Simulation summary

Q: What does r²SCAN give for Li1 Mg1 O6 Sc1 Te1 in No. 1?
A: The bulk modulus is 122 GPa.

Task: estimate the r²SCAN result for I1 Mn1 Pd4 in No. 139.
Answer: bulk modulus 43 GPa

Q: What does r²SCAN give for kyanite-type Al₂GeO₅?
A: The bulk modulus is 176 GPa.

Q: What does r²SCAN give for Au1 Nb2 O8 Ta1 in No. 15?
A: The bulk modulus is 50 GPa.

Task: estimate the r²SCAN result for Cl3 La3 O6 W1 in No. 176.
Answer: bulk modulus 98 GPa

Task: estimate the r2SCAN+rVV10 result for In1 Mg1 Sb1 Te1 in No. 29.
Answer: bulk modulus 40 GPa

Q: What does r2SCAN+rVV10 give for Sr10Sb2Te7 in I-4m2?
A: The bulk modulus is 35 GPa.

Task: estimate the r²SCAN result for Si4 Sr1 Y3 in No. 59.
Answer: bulk modulus 69 GPa

Q: What does r2SCAN+rVV10 give for Cs1 O5 Sc3 in No. 12?
A: The bulk modulus is 79 GPa.

Task: estimate the r2SCAN+rVV10 result for HfTi3O8 in P2/c.
Answer: bulk modulus 196 GPa

Task: estimate the r²SCAN result for CsBa3La4Au12Zn4 in P6/mmm.
Answer: bulk modulus 54 GPa

Q: What does r²SCAN give for Y3AuO6 in P-1?
A: The bulk modulus is 154 GPa.

Task: estimate the r²SCAN result for Al1 Pt4 Sc1 in No. 63.
Answer: bulk modulus 201 GPa

Q: What does r²SCAN give for ordered Na₀.₅Li₀.₅ZnAs in No. 122?
A: The bulk modulus is 54 GPa.

Q: What does r2SCAN+rVV10 give for Sc2 Se1 Te2 in No. 44?
A: The bulk modulus is 42 GPa.

Q: What does r²SCAN give for Li7 Nb9 O18 in No. 8?
A: The bulk modulus is 116 GPa.

Q: What does r²SCAN give for O6 Sc1 Y3 in No. 148?
A: The bulk modulus is 156 GPa.

Task: estimate the r²SCAN result for Hf1 N3 Sc4 in No. 194.
Answer: bulk modulus 139 GPa

Task: estimate the r²SCAN result for Ca3 N6 Si2 Sr2 in No. 12.
Answer: bulk modulus 95 GPa

Task: estimate the r²SCAN result for KIr2O4 in R-3m.
Answer: bulk modulus 86 GPa

Task: estimate the r²SCAN result for CaPd3 in Pm-3m.
Answer: bulk modulus 111 GPa

Q: What does r²SCAN give for Bi3 Ti2 Zn1 in No. 115?
A: The bulk modulus is 76 GPa.

Task: estimate the r²SCAN result for Fe3 Gd4 O12 in No. 2.
Answer: bulk modulus 115 GPa

Q: What does r²SCAN give for Bi2Re3O12 in P-3m1?
A: The bulk modulus is 80 GPa.

Task: estimate the r²SCAN result for Pb8Cr7PoO32 in P1.
Answer: bulk modulus 44 GPa

Task: estimate the r2SCAN+rVV10 result for ordered Cs₀.₅Li₀.₅Sn in No. 2.
Answer: bulk modulus 15 GPa

Q: What does r2SCAN+rVV10 give for Hf1 Po2 in No. 164?
A: The bulk modulus is 27 GPa.

Q: What does r²SCAN give for O7 Si1 Ta1 V1 in No. 198?
A: The bulk modulus is 109 GPa.

Q: What does r2SCAN+rVV10 give for marcasite LiO₂?
A: The bulk modulus is 58 GPa.

Task: estimate the r2SCAN+rVV10 result for Br1 S2 Sc1 Sn1 in No. 62.
Answer: bulk modulus 34 GPa

Q: What does r2SCAN+U+rVV10 give for Al1 O3 V1 in No. 148?
A: The bulk modulus is 243 GPa.

Task: estimate the r²SCAN result for F2 O3 Ti2 in No. 65.
Answer: bulk modulus 177 GPa